Calculated properties

Calculations on triclinic C31H16BF13N2 in P1 with r2SCAN+rVV10 yield a cell volume per atom of 10.3 Å³ per atom.